Simulation summary

crystal, symmetry, system, functional, remark, work function [eV]
TaNb2W2Mo, "Cmmm, orthorhombic", "(010) facet, 11.4 Å film", r²SCAN, -, 4.68
Ag3Te, "I4/mmm, tetragonal", "(100) facet, 6.4 Å film", PBEsol, -, 4.60
CoNi2, "Immm, orthorhombic", "(001) facet, 11.0 Å film", HISS, "doubtful: the cells may be in different spin or electronic states, so their differences needn't come from the stated change", 4.05
Zr2ZnAl, Amm2, "(010) surface, 5.0 Å film", LDA, -, 3.59
MgYAu4Zn2, -, "(11-20)-cut slab, about 9 Å thick, with Ag for the outermost Au", HSE06, -, 3.93
PdNi2Al3, P4/mmm, "(110) surface, 10.3 Å film", r²SCAN, -, 4.85
SrMgAgAl2, "Imm2, orthorhombic", "(010) facet, 4.5 Å film", r²SCAN, -, 3.01
Sr4YTe5, I4/m, "(110) surface, 14.5 Å film", PBEsol, -, 2.31
CoAuIn3, "P3m1, trigonal", "(11-20) facet, 4.5 Å film", r²SCAN, -, 4.26
V4Mo, -, "(0001) film, about 9 Å thick ({111} on the underlying cubic axes), with Ta for the outermost V", PBEsol, -, 3.44
In2CoNiSb2, R3m, "(11-20) surface, 8.7 Å film", HSE12, -, 4.62
EuPd3, "Pm-3m, cubic", "(111) facet, 9.5 Å film", PBEsol, -, 3.69
Hf2ZrN, "Cmmm, orthorhombic", "(100) facet, 7.2 Å film", HSE06, -, 4.02
ZrTaSi, "I4/mmm, tetragonal", "(001) facet, 14.6 Å film", r2SCAN+SOC, -, 3.07
Zr3S5Te, -, "Sb(S) center (site 1 of 2) in a sheet, 1 in 20", PBEsol, -, 5.64
FeCo4Ni3, "R3m, rhombohedral", "(11-20) facet, 6.1 Å film", PBEsol, -, 4.52
PtGaAl4, "I41/amd, tetragonal", "(110) facet, 10.5 Å film", TASK, -, 4.43
LaScC, "Pmmn, orthorhombic", "(010) facet, 18.3 Å film", r²SCAN, -, 2.66
ScAlGe, P4/nmm, "(100) surface, 15.4 Å film", r²SCAN, -, 3.90
Ba2O, "P4/nmm, tetragonal", "(100) facet, 10.1 Å film", r2SCAN+SOC, -, 2.13
ZrTe2, R-3m, "sheet, 4 layers", MS-PBEl, doubtful, 4.85
Mg2ScSn3, -, "(100)-cut slab, about 9 Å thick ({110} on the underlying tetragonal axes), with In for the outermost Mg", LDA, -, 4.23
Ti3Cu4Si2, P-62m, "(10-10) surface, 10.5 Å film", HISS, -, 3.56
UTcC2, "Pnma, orthorhombic", "(001) facet, 5.5 Å film", PBEsol, -, 4.79